DFT results

monoclinic hafnium dioxide (P2_1/c), nearest-neighbor Sc_Hf–C_O pair, charge +2, spin 1/2, on the O site with 3 Hf at a mean 2.08 Å, about C1 symmetry, nucleus: Hf with 6 O at 2.07 to 2.20 Å and 1 C at 2.29 Å, 2.29 Å from the atom with the most spin by r²SCAN on HSE06 geometries → spin density integrated over the atom's Voronoi cell 0.099 electrons
4H-SiC (P63mc), interstitial Au, 4H polytype, charge 0, spin 1/2, about C1 symmetry, nucleus: C with 3 Si at 1.81 to 1.90 Å and 1 Au at 2.01 Å, 2.43 Å from the atom with the most spin by r²SCAN on HSE06 geometries (remark: this charge is never the stable one) → spin density integrated over the atom's Voronoi cell 0.072 electrons